First-principles data

HSE06@PBE gives Mo2SSe3 (P3m1) (-1.5% biaxial strain in the (0001) plane) a calculated band-gap energy of 1.1 eV.
r2SCAN+rVV10 predicts that ZrTi₃O₈ (C222) (uniaxial [010] strain of +0.5%) has an atomic volume of 12 Å³ per atom.
PBE gives cubic silver oxide an incompressibility of 70 GPa.
r2SCAN gives MgVAsO₆ (Cm) (uniaxial strain ∥ [001]: +1.5%, transverse dimensions constant) an average nearest-neighbour interatomic distance of 1.736 Å, a shortest As–neighbor distance in the first coordination shell of 1.653 Å and a distance from arsenic to the furthest atom in its first coordination sphere of 1.870 Å.